Computed values

Compound & Case & Method & Remark & Segregation energy from its most stable site in bulk Cu (negative if bound) (most stable site) [eV] \\
\hline
Zn at the Σ27 (115)[1-10] symmetric tilt grain boundary in fcc Cu & 1.0 solute atoms per nm² & r2SCAN & this method missed its lab check; may depend on the cell's size & -0.10 \\